DFT results

vanadium cobalt germanide (VCoGe) (#62) by r2SCAN meta-GGA => lattice constant a 6.022 Å, lattice constant b 3.633 Å, lattice constant c 6.902 Å, density 8.029 g/cm³, mean distance to the nearest neighbour 2.375 Å